- MgZnSe2 [P-4m2], interstitial N, an ordered alloy: HSE (remark: a lower state may be missing; the host's gap may be too narrow; this method missed its lab check) E(+/0) - E<sub>VBM</sub> 1.02 eV, E<sub>CBM</sub> - E(+/0) 1.93 eV, E(0/-) - E<sub>VBM</sub> 1.53 eV, E<sub>CBM</sub> - E(0/-) 1.41 eV
- amorphous oxide with a metal composition of In:Ga:Zn = 3:1:2, O atom (bonded to 2 In and 1 Ga; 3.22 Å from the defect) at an O vacancy holding two H (charge +2; as one H on metal and a hydroxyl; the missing O was bonded to 1 In and 2 Zn; nearest metals Zn at 1.9 Å, Zn at 2.0 Å, In at 2.1 Å, In at 3.3 Å and Ga at 3.4 Å): HSE06 on r2SCAN geometries (remark: such values missed their lab check; a learned potential made the glass) C_Q (e²qQ/h) of ¹⁷O 5.02 MHz
- amorphous oxide with a metal composition of In:Ga:Zn = 1:3:2, O atom (bonded to 1 In, 1 Ga and 2 Zn; 2.88 Å from the defect) at an O vacancy (charge +2; the missing O was bonded to 2 Ga and 1 Zn; nearest metals Ga at 1.9 Å, Zn at 2.1 Å, Ga at 2.6 Å, Ga at 3.2 Å and Zn at 3.3 Å): LAK on r2SCAN geometries (remark: such values missed their lab check; a learned potential made the glass) C_Q (e²qQ/h) of ¹⁷O 2.51 MHz
- CoCp(CO)2 adsorbed on bare Pt(111), coverage 0.94 per nm², intact: vdW-DF2 shortest bond from adsorbate C to surface Pt 2.04 angstrom
- amorphous In-Ga-Zn oxide (In:Ga:Zn = 3:2:1), In atom (with a share of the trapped electrons; neighbours O at 2.09, 2.10, 2.22 and 2.22 Å; nearest metal Ga at 2.70 Å; 3.15 Å from the defect) at interstitial H (charge -1; as a hydroxyl; nearest metals Ga at 2.3 Å, In at 2.3 Å, In at 2.6 Å, In at 2.9 Å and Ga at 2.9 Å): r²SCAN (remark: a learned potential made the glass; it may ionize in a larger cell; metals trap two of the electrons, and in HSE06 such forms are almost never as stable as charge +1) sphere-projected s population difference for the same atom (defective minus defect-free) 0.07
- amorphous In-Ga oxide (In:Ga = 1:2), O atom (bonded to 2 In and 1 Ga; 3.80 Å from the defect) at interstitial H (charge +1; as a hydroxyl; nearest metals In at 2.5 Å, In at 2.5 Å, In at 2.7 Å, Ga at 2.7 Å and Ga at 2.7 Å): r²SCAN (remark: not checked against measurements; a learned potential made the glass; without the cell's charged background, about 0.2 eV higher per unit of positive charge; with the core hole its sign may differ) initial-state contribution to the O 1s binding energy shift from the average over O atoms in the defect-free film -0.47 eV, initial-state contribution to the O 1s binding energy shift, referenced to the same atom with no defect present 0.07 eV
- zinc-blende GaAs [F-43m], Ga on As's site next to Ga on As's site, charge +1, spin 1/2, about Cs symmetry, nucleus: As with 4 Ga at 2.45 to 2.47 Å, 3.39 Å from the atom with the most spin, mean of 2 alike: PBEsol on HSE06 geometries (remark: the ground state is unsure; the isotropic part lacks core polarization; in a test radical the isotropic part was over 25% off the all-electron value) isotropic part of the ⁷⁵As hyperfine interaction 48.5 MHz, ⁷⁵As anisotropic HFCC (A∥ − A<sub>iso</sub>)/2 18.8 MHz
- surface reaction PH<sub>2</sub>* → PH* + H* over η2-CuAl(001) (Al/Cu termination, b < c < a setting): r2SCAN+rVV10//rev-vdW-DF2 (remark: the same calculation in rev-vdW-DF2 missed its lab check) transition-state energy relative to the adsorbed reactant 1.07 eV